Calculated properties

Calculations on BiCo2O6 (11-22) in P-31m, No. 162 with r2SCAN meta-GGA yield a surface energy σ of 0.93 J m-2. Calculations on In4Se3S2 in P3m1, No. 156 with HSE06 hybrid DFT yield a computed smallest direct gap of 1.25 eV. Calculations on Al2BiAs in P-4m2, No. 115 with r2SCAN+rVV10 yield a magnetic moment per atom of 0.00 Bohr magnetons per atom. Calculations on SrMg2Ga2N4 in P4/m, No. 83 with r2SCAN meta-GGA yield a shear modulus μ of 70 GPa and a Young's modulus E of 179 GPa. Calculations on Cs3AuSi4 (1 0 0) in Pmmn, No. 59 with r2SCAN meta-GGA yield a surface energy σ of 0.32 J m-2. With HSEsol, we obtain for Sn2GeSi in I-42d, No. 122 a cell volume per atom of 27.2 Å^3/atom. With r2SCAN meta-GGA, we obtain for Hf7ZrO16 in P1, No. 1 a ρ_calc of 9.90 g/cm³, an E_compound − E_competing phases of 20 meV atom⁻¹ and a cohesive energy of 7.76 eV/atom. Calculations on TaPt4 (1 1 0) in I4/m, No. 87 with r2SCAN meta-GGA yield a work function of 4.98 eV. With r2SCAN meta-GGA, we obtain for spinel magnesium gallium oxide in Fd-3m, No. 227 an enthalpy of formation of -2.37 eV/atom. Calculations on Cr36Al17C18 in P-6m2, No. 187 (non-spin-polarized) with r2SCAN meta-GGA yield a ρ_calc of 5.41 g/cm³, a cohesive energy of 4.59 eV/atom and a Fermi-level density of states of 0.642 per eV per atom. Calculations on Zr5Ga3 in I4/mcm, No. 140 with r2SCAN meta-GGA yield a ρ_calc of 6.89 g/cm³, an E_compound − E_competing phases of -5 meV atom⁻¹, a cohesive energy of 5.21 eV/atom and a Fermi-level density of states of 0.59 per eV per atom. With r2SCANh, we obtain for Li3CuNb8O22 in P1, No. 1 a computed energy gap of 2.69 eV.